Computed values

Q: What does r2SCAN give for Rb₃ZrS₃ (C2/m, monoclinic)?
A: The r2SCAN Eg w/o SOC is 0.57 eV.

Task: estimate the r2SCAN+rVV10 result for KNpTeSe (R3m).
Answer: average QTAIM charge of K 0.80 e, average QTAIM charge of Np 1.73 e, average QTAIM charge of Te -1.21 e and average QTAIM charge of Se -1.32 e

Task: estimate the r2SCAN+rVV10 result for Ca₂AsP (P3m1, trigonal).
Answer: B/G ratio 1.52, longitudinal sound velocity vL 5.66 km s⁻¹, transverse sound velocity 3.35 km s⁻¹, Debye-averaged speed of sound 3.71 km s⁻¹, Debye temperature 378 K and minimum lattice thermal conductivity 0.81 W/m·K

Task: estimate the r2SCAN+rVV10 result for C₂₆H₃₈CuN₄O₈ (P1, triclinic).
Answer: enthalpy of formation -0.3 eV/atom

Task: estimate the r2SCAN result for Ni₇As₂Te (I4/mmm, tetragonal).
Answer: plasma energy ħω_p 4.21 eV, square root of the mean-square Fermi velocity 3.72 ×10⁵ m/s, figure of merit ρ0λ 10.7 ×10⁻¹⁶ Ω m², smallest intraband plasma frequency 1.95 eV, ħω_p (max) 4.97 eV and resistivity scaling figure of merit ρλ for the best axis 7.76 ×10⁻¹⁶ Ω m²

Q: What does r2SCAN+U give for Ca2NiCoSi4O12 (C2)?
A: The electric field gradient Vzz at Ni is -0.96 ×10²¹ V/m², the EFG asymmetry (Ni) is 0.16, the abs(CQ) for Ni is 3.78 MHz, the highest ν_NQR(Ni) is 1.90 MHz, the electric field gradient Vzz at Co is 10.1 ×10²¹ V/m² and the EFG asymmetry (Co) is 0.46.

Task: estimate the r2SCAN+rVV10 result for Ce2H2I3Cl (P3m1).
Answer: cell volume per atom 27 Å³ per atom

Q: What does r2SCAN give for Mn₂CrAl (P4/mmm, tetragonal)?
A: The optical absorption per unit volume of a small spherical particle in water between 400 and 700 nm is 14 μm²/μm³ and the optical absorption per unit volume of a small spherical particle in water between 700 and 1350 nm is 5.8 μm²/μm³.

Task: estimate the r2SCAN result for Sc₆GaAl₃ (P2₁/m, monoclinic).
Answer: D(EF) 0.65 per eV per atom

Task: estimate the r2SCAN result for SrRh₂Ga₂ (Fddd, orthorhombic).
Answer: enthalpy of formation -0.8 eV/atom

Task: estimate the r2SCAN result for NiRuRhIr (R3m, rhombohedral).
Answer: D(EF) 1.20 per eV per atom

Task: estimate the r2SCAN result for Au₈Sn₂Ge (C2/m, monoclinic).
Answer: hyperbolic window width 0.00 eV and mean imaginary dielectric constant ε₂ due to interband transitions at wavelengths of 800 to 2500 nm 60

Task: estimate the HSE06 result for BaCa2CdBr8 (P2/m).
Answer: computed E_gap 4.4 eV

Q: What does r2SCAN+rVV10 give for Ag2TcF8 (C2/m)?
A: The cell volume per atom is 14 Å³ per atom.

Q: What does r2SCAN+U give for CrVO₅ (Pnma, orthorhombic)?
A: The mean atoms-in-molecules (AIM) basin volume for Cr is 7.2 Å^3, the mean atoms-in-molecules (AIM) basin volume for V is 7.1 Å^3 and the mean atoms-in-molecules (AIM) basin volume for O is 15.6 Å^3.

Q: What does r2SCAN give for NbW₅Mo₆ (Immm, orthorhombic)?
A: The D(EF) is 0.44 per eV per atom.